P42/nmc HfO2 with 12.5 cation% Si layered plane by plane into adjacent cation planes normal to the polar phase's c-axis, Hf28Si4O64 cell at its equilibrium lattice parameters by r2SCAN+rVV10 (remark: not checked against measurements; the tetragonal cell is distorted, and is tetragonal only on average) → smallest of the three pseudocubic lattice parameters 4.993 Å, length of the middle pseudocubic axis 4.995 Å, longest edge of the pseudocubic cell 5.214 Å
zinc blende Si0.5Ge0.5, Ni-for-Si substitution (Ni_{Si}), alloy with ordered site occupancy, spin-only moment 1 μ_B at charge state -1, 2 μ_B at charge state -2 by DD-r2SCAN + one-dimensional multiphonon theory with HSE06 coupling (remark: the spin is unsure; the carrier changes its orbital on the way; other routes probably dominate; such values missed their lab check badly, and real capture can be far faster) → direct nonradiative multiphonon electron capture cross section at room temperature, initial charge state -1 5.2e-20 cm²